## Ta6NbAl (Pmn21)
r2SCAN results
magnetic moment: 0.00 μB/atom

## BiPtTe (P213)
PBEsol results
superconducting coherence length in the clean limit: 544 nm
electron–phonon coupling constant times mean square phonon energy: 57 meV²
superconducting gap variation over the Fermi surface: 73 %
λL (clean limit): 62 nm
ωln: 8.1 meV

## NaHS (R3m)
the Bethe-Salpeter equation (on r2SCAN's bands) results
BSE-calculated electron–hole binding energy of the lowest-lying spin-singlet exciton: 0.581 eV
splitting between the lowest singlet and the lowest bright exciton: 0.000 meV
total oscillator strength per unit volume of the lowest-energy bright exciton: 3.44 per nm³
oscillator strength of the first bright exciton along its strongest polarization direction: 5.2 per nm³

## AgBiF4 (P4/mmm)
r2SCAN results
atomic volume: 15.2 Å^3/atom

## Ga₄Ca₃Se₄S₅ (P3̄m1)
r2SCAN+rVV10 results
calculated band gap: 1.22 eV

## NbCuLi₂S₄ (P4̄2m)
r2SCAN with independent particles and HSE06's gap results
IPA optical dielectric constant: 4.44
Vd: 12.3
difference in optical absorption threshold between polarizations: 0.26 eV
theoretical maximum solar cell efficiency for a film 500 nm thick: 1.6 %
absorption coefficient at 589 nm: 0.00 per μm

## spinel zinc chromite
r2SCAN+U results
formation energy from the elements: -2.26 eV per atom
experiment: formation enthalpy = -1554 kJ/mol (298 K)

## Ti₂Cs₂GeO₇ (P4̄2₁m)
r2SCAN+rVV10 results
calculated smallest direct gap: 5.06 eV